DFT results

Compound & Symmetry & Theory & Result \\
\hline
TaZnNi & P6$_{3}$/mmc & PBEsol & bulk modulus 199 GPa \\
Li$_{6}$NO$_{5}$I & F$\bar{4}$3m & LDA & calculated band gap 4.22 eV \\